CoC6O2N6H8 (space group C2/m, monoclinic) was studied in r²SCAN+rVV10 (remark: has imaginary modes), where its ω_max equals 3370 cm⁻¹ and its frequency of the uppermost LO branch as q → 0 equals 3370 cm⁻¹. Sc4As3Te (space group Cmmm, orthorhombic) was studied in r2SCAN, where its ω_max equals 280 cm⁻¹, its average phonon frequency equals 173 cm⁻¹, its Debye temperature θD from the average phonon frequency equals 332 K, its widest gap in the phonon density of states equals 0 cm⁻¹, its vibrational energy at 0 K equals 32.1 meV/atom and its specific heat capacity at constant volume cV (T = 298 K) equals 0.352 J/(g K). the rubidium gold germanide Rb3AuGe4 (space group Pmmn, orthorhombic) was studied in r2SCAN, where its ω_max equals 264 cm⁻¹, its average phonon frequency equals 103 cm⁻¹, its Debye temperature θD from the average phonon frequency equals 198 K, its widest gap in the phonon density of states equals 56 cm⁻¹, its vibrational energy at 0 K equals 19.2 meV/atom and its specific heat capacity at constant volume cV (T = 298 K) equals 0.261 J/(g K). Ba3Ag2Zn2P4 (space group P-3m1) was studied in r²SCAN+rVV10 (remark: may be too low, without LO-TO splitting), where its ω_max equals 310 cm⁻¹. Within r²SCAN+rVV10, the osmium fluoride OsF6 (space group Pnma, orthorhombic) (remark: may be too low, without LO-TO splitting) is found to have an ω_max of 746 cm⁻¹. CaVOS2 (space group C2/m) was studied in r2SCAN, where its ω_max equals 712 cm⁻¹, its average phonon frequency equals 251 cm⁻¹, its Debye temperature θD from the average phonon frequency equals 481 K, its widest gap in the phonon density of states equals 166 cm⁻¹, its vibrational energy at 0 K equals 46.6 meV/atom and its specific heat capacity at constant volume cV (T = 298 K) equals 0.634 J/(g K). Within r2SCAN, Zn2TeS (space group Cm) is found to have an ω_max of 321 cm⁻¹, a frequency of the uppermost LO branch as q → 0 of 321 cm⁻¹, an average phonon frequency of 165 cm⁻¹, a Debye temperature θD from the average phonon frequency of 316 K, a widest gap in the phonon density of states of 41 cm⁻¹ and a vibrational energy at 0 K of 30.6 meV/atom. the barium palladium vanadium oxide BaPdV2O8 (space group P-3, trigonal) was studied in r2SCAN, where its ω_max equals 954 cm⁻¹, its frequency of the uppermost LO branch as q → 0 equals 954 cm⁻¹, its average phonon frequency equals 391 cm⁻¹, its Debye temperature θD from the average phonon frequency equals 751 K, its widest gap in the phonon density of states equals 186 cm⁻¹ and its vibrational energy at 0 K equals 72.8 meV/atom.